Calculated properties

crystal  system  theory  remark  transition-state energy relative to the gas-phase reactant [eV]
the reaction N2H4* → NH2NH* + H* on Ru(0001) precovered with 1.3 cod per nm²  1.59 nm² cell, cod: 1,5-cyclooctadiene  optB88-vdW//rev-vdW-DF2  the same calculation in rev-vdW-DF2 missed its lab check on clean surfaces' barriers; any barrier to entering the layer is left out  -0.38
surface reaction H₂O₂_ads → OOH_ads + H_ads on Mo(110) with 8.9 × 10¹⁴ cm⁻² of preadsorbed Cl  A = 1.12 nm²  optB88-vdW//rev-vdW-DF2  the same calculation in rev-vdW-DF2 missed its lab check on clean surfaces' barriers; only an estimate, as no saddle converged; a reactant or product has no intact minimum  0.82